DFT results

Crystal & Case & Functional & Remark & Interatomic F-Mo distance in the activated complex (bond made by the reaction) [Å] & Interatomic C-O distance in the activated complex (bond made by the reaction) [Å] & C-F separation at the saddle point (bond broken in the reaction) [Å] & Lower limit of the imaginary vibrational frequency at the transition state [cm⁻¹] \\
\hline
clean α-MoO3(010) surface & ligand transfer O* + CF4 → O-CF3* + F*, which hands F to a top Mo atom (originally bonded to 6 O), 1.29 nm² cell & r²SCAN+rVV10 & the slab may be too thin & 2.07 & 2.22 & 2.18 & 320 \\